DFT results

crystal  space group  functional  remark  electron band mass [m₀]
monoclinic Sn2GeSiO8  No. 12  DFT-LDA  -  0.26
monoclinic Pb5CdSe6  No. 12  DFT-LDA  doubtful  0.17
tetragonal ordered Ba0.75Ca0.25Se  No. 123  DFT-LDA  doubtful  0.42
rhombohedral Mg2PH  No. 166  SCAN  -  0.42
LiSb3O4I2  Amm2  AK13  -  0.53
monoclinic MgZnCd2STe3  No. 6  r2SCAN meta-GGA  -  0.15
monoclinic In3TeS2  No. 12  DFT-LDA  -  0.10
tetragonal PoAlGaTe4  No. 82  DFT (PBEsol)  -  0.20